At the HSE level, FePt2Mn (Pmmm) (remark: not the ground state; doubtful: it relaxed to a cell whose proportions differ from the given one's by over 8%) shows a cell volume per atom of 14.8 Å^3/atom.

At the HSE level, trigonal Pb5CdSe3Te3 (P3m1) shows a cell volume per atom of 30.6 Å^3/atom.

At the r²SCAN level, tetragonal Sc2PtAl4Si2 (I4/mmm) shows a cell volume per atom of 17.5 Å^3/atom.

According to GGA-PBEsol, monoclinic La2Pd3PtAgGa3 (Cm) (-1% (001) biaxial strain) has a cell volume per atom of 19.1 Å^3/atom.